We ran PBEsol on a (1 0 1)-oriented tetragonal Pd2Pt3Fe5 surface (P4/mmm, #123) (slab thickness = 10.6 Å) and found that its surface energy σ is 2.38 J m⁻².